First-principles data

Compound  Symmetry  System  Method  Remark  Result
Ag3 F1 O4 S1  P-43m  -1% uniaxial strain along [110]  LDA  -  volume per atom 13 Å³ per atom
Bi3 O4 Se2 Y1  Amm2  +1% biaxial strain in the (001) plane  r²SCAN  -  lowest optical phonon frequency at Γ (imaginary shown as negative) 33.10 1/cm; mean electronic dielectric constant ε∞ 9.126; zero-frequency electronic refractive index (directional average) 3.021
Hf1 Mo1 Rh1 Zr1  P4mm  at 9 GPa  PET-OMat-S (machine-learned potential)  without LO-TO splitting  maximum zone-center phonon frequency (no LO-TO splitting) 223 1/cm
Hf2TiRh9  P-3m1  -  HSE06  -  compression modulus 250 GPa
Cu4 Ge1 Hg2 S8 Si1  Pm  -  HISS  -  theoretical energy band gap 2.1 eV
BeCu2SnTe4  I-4  -  HISS  doubtful  me* 0.22 m_0
Au1 Ga1 Se2  P-4m2  -  BEEF-vdW  -  formation enthalpy -0.3 eV per atom
Ca4BiTe2Br  I4/mmm  at 1.5 GPa  r2SCAN+D3(BJ)-ATM+SOC  -  volume per atom 30 Å³ per atom